{"compound": "ferroelectric orthorhombic hafnium oxide", "system": "substitutional Si impurity at the Hf site, charge +1, spin 1/2, about C1 symmetry, nucleus: Hf with 7 O at 2.00 to 2.72 Å, 2.72 Å from the atom with the most spin", "method": "HSE06", "remark": "the electron may be partly the host's own", "integrated spin magnetization in the atom's Voronoi volume [electrons]": -0.002, "integrated d spin density inside the atomic PAW sphere [electrons]": -0.002}
{"compound": "c-silicon", "system": "native Si interstitial, charge +1, spin 1/2, about C3v symmetry, nucleus: Si with 6 Si at 2.41 to 2.53 Å, part of the defect and with the most spin", "method": "HSE06", "remark": "this charge is never the stable one", "integrated spin magnetization in the atom's Voronoi volume [electrons]": 0.248, "site-projected net spin of s character (PAW sphere) [electrons]": 0.011, "p-projected spin magnetization within the atom's PAW sphere [electrons]": 0.087, "integrated d spin density inside the atomic PAW sphere [electrons]": 0.006}
{"compound": "β-silicon nitride", "system": "N-on-Si antisite defect, charge +2, spin 1/2, about Cs symmetry, nucleus: Si with 4 N at 1.72 to 1.73 Å, 1.72 Å from the atom with the most spin, the higher in isotropic coupling's size of 2 such", "method": "HSE06", "integrated spin magnetization in the atom's Voronoi volume [electrons]": 0.007, "site-projected net spin of s character (PAW sphere) [electrons]": -0.004, "p-projected spin magnetization within the atom's PAW sphere [electrons]": -0.007, "integrated d spin density inside the atomic PAW sphere [electrons]": 0.009}
{"compound": "4H-silicon carbide", "system": "C-site vacancy adjacent to a C-site vacancy, 4H polytype, charge +1, spin 1/2, on the hexagonal site of C and the quasi-cubic site of C, about Cs symmetry, nucleus: Si with 4 C at 1.88 to 1.92 Å, 3.09 Å from the atom with the most spin, mean of 2 alike", "method": "PBEsol on HSE06 geometries", "integrated spin magnetization in the atom's Voronoi volume [electrons]": 0.006}